DFT results

WAs (space group I41md)
functional: DFT (PBE)
DOS near EF (about ±0.2 eV): 0.613 states/eV per atom
avg. Fermi velocity vF: 4.179 10⁵ m/s
GH: 80.81 GPa
Young's modulus (Voigt–Reuss–Hill average): 213.8 GPa
C11: 305.0 GPa
C12: 177.4 GPa

Ru-Co compound RuCo5 (space group C2/m, No. 12), (100) in-plane biaxial strain of -3%
functional: DFT (PBEsol)
DOS near EF (about ±0.2 eV): 1.529 states/eV per atom
spin polarization around the Fermi energy: -17.59 %
maximum spin magnetic moment on a single atom: 1.442 μB
half-trace of the in-plane stress tensor (compression negative): -18.71 GPa

TaNbC2 (tantalum niobium carbide) (space group P-6m2, No. 187)
functional: r2SCAN meta-GGA
DOS near EF (about ±0.2 eV): 0.416 states/eV per atom
avg. Fermi velocity vF: 6.376 10⁵ m/s

ZrGe (zirconium germanide) (space group Fm-3m, No. 225)
functional: LAK
DOS near EF (about ±0.2 eV): 0.221 states/eV per atom
avg. Fermi velocity vF: 5.078 10⁵ m/s

Pt2GeSi (space group P2_1, No. 4)
functional: DFT (PBEsol)
DOS near EF (about ±0.2 eV): 0.301 states/eV per atom

GeScSbSe2Te2 (space group I-4m2, No. 119), uniaxially strained by +2.4% along [001]
functional: DFT (PBEsol)
remark: doubtful
DOS near EF (about ±0.2 eV): 0.180 states/eV per atom

W4GaAlC2 (tungsten gallium aluminum carbide) (space group P-6m2, No. 187), +1% [0001] uniaxial strain, lateral dimensions fixed
functional: DFT (PBEsol)
DOS near EF (about ±0.2 eV): 0.577 states/eV per atom
strain-induced change in total energy: 1.442 meV/atom
axial stress under uniaxial loading (tensile positive): 3.555 GPa

BeZn2Se3 (space group Immm)
functional: DFT (PBEsol)
remark: doubtful
DOS near EF (about ±0.2 eV): 0.218 states/eV per atom

Ru-Pt compound Ru3Pt (space group Imm2, No. 44)
functional: r2SCAN meta-GGA
DOS near EF (about ±0.2 eV): 1.049 states/eV per atom
avg. Fermi velocity vF: 4.010 10⁵ m/s

WZrSe2Te2 (space group P3m1, No. 156)
functional: rVV10
DOS near EF (about ±0.2 eV): 0.343 states/eV per atom

CuSe (copper selenide) (space group P4/nmm, No. 129), (001) in-plane biaxial strain of +1.6%
functional: PBE+SOC
DOS near EF (about ±0.2 eV): 0.713 states/eV per atom

beta-LiPb (space group Pm-3m)
functional: revPBE+D3(BJ)
DOS near EF (about ±0.2 eV): 0.317 states/eV per atom
avg. Fermi velocity vF: 15.04 10⁵ m/s
GH: 15.55 GPa
Young's modulus (Voigt–Reuss–Hill average): 41.23 GPa
C11: 55.19 GPa
C12: 31.49 GPa

Pd-Au-Sn compound Pd3Au3Sn2 (space group R-3m, No. 166), at the lattice parameters of Co3Au3Sn2
functional: r2SCAN+rVV10
DOS near EF (about ±0.2 eV): 0.292 states/eV per atom

Sc-Ir-Pt-Ga compound Sc4IrPtGa2 (space group R-3m, No. 166), biaxially strained by +1.6% in the (0001) plane, cell otherwise fixed
functional: DFT (PBEsol)
DOS near EF (about ±0.2 eV): 0.498 states/eV per atom
strain-induced change in total energy: 7.088 meV/atom
half-trace of the in-plane stress tensor (compression negative): 4.249 GPa

Ti2NbTa2C5 (titanium niobium tantalum carbide) (space group R3m, No. 160), -3% [0001] uniaxial strain, lateral dimensions fixed
functional: DFT (PBEsol)
DOS near EF (about ±0.2 eV): 0.315 states/eV per atom
strain-induced change in total energy: 17.21 meV/atom
axial stress under uniaxial loading (tensile positive): -17.49 GPa

HfTiSe2Te2 (space group P3m1), -1.5% biaxial strain in the (0001) plane
functional: rev-vdW-DF2
DOS near EF (about ±0.2 eV): 0.314 states/eV per atom
strain-induced change in total energy: 3.930 meV/atom
half-trace of the in-plane stress tensor (compression negative): -1.631 GPa

B2 CoFe, at 7.5 gigapascals
functional: PW91
DOS near EF (about ±0.2 eV): 0.728 states/eV per atom
spin polarization around the Fermi energy: -62.11 %
maximum spin magnetic moment on a single atom: 2.769 μB
experiment: CoFe (Pm-3m) at ambient pressure: ordered moment = 2.9 μB (for Fe)

Ru-Ni compound Ru2Ni (space group P-62m, No. 189)
functional: vdW-DF
DOS near EF (about ±0.2 eV): 1.152 states/eV per atom

Cr2PCl (space group R3m), on the lattice of Mg2PCl
functional: DFT-LDA
remark: doubtful: it relaxed to a cell whose proportions differ from the given one's by over 8%
DOS near EF (about ±0.2 eV): 0.446 states/eV per atom
avg. Fermi velocity vF: 2.311 10⁵ m/s
spin polarization around the Fermi energy: 90.76 %
maximum spin magnetic moment on a single atom: 3.992 μB

Mn-Rh-Sn compound Mn3Rh3Sn2 (space group P4mm, No. 99), at the lattice parameters of Mn3Fe3Sn2
functional: DFT (PBEsol)
DOS near EF (about ±0.2 eV): 0.893 states/eV per atom
spin polarization around the Fermi energy: -2.14 %
maximum spin magnetic moment on a single atom: 2.405 μB

La-Ag compound LaAg2 (space group P6/mmm, No. 191), at the lattice parameters of LaCu2
functional: DFT-LDA
DOS near EF (about ±0.2 eV): 0.597 states/eV per atom
avg. Fermi velocity vF: 5.638 10⁵ m/s

MnNbP2 (manganese niobium phosphide) (space group P-3m1, No. 164)
functional: r2SCAN meta-GGA
DOS near EF (about ±0.2 eV): 0.560 states/eV per atom
avg. Fermi velocity vF: 3.633 10⁵ m/s
spin polarization around the Fermi energy: -28.71 %
maximum spin magnetic moment on a single atom: 2.697 μB

Pt-Pd compound PtPd (space group Pm-3m, No. 221), at the lattice parameters of CoPd
functional: r2SCAN meta-GGA
DOS near EF (about ±0.2 eV): 0.914 states/eV per atom
avg. Fermi velocity vF: 6.199 10⁵ m/s

BaCaNb2O6 (barium calcium niobium oxide) (space group P4/mmm, No. 123), (110) in-plane biaxial strain of -1.5%
functional: DFT (PBEsol)
DOS near EF (about ±0.2 eV): 0.236 states/eV per atom
strain-induced change in total energy: 5.811 meV/atom
half-trace of the in-plane stress tensor (compression negative): -4.710 GPa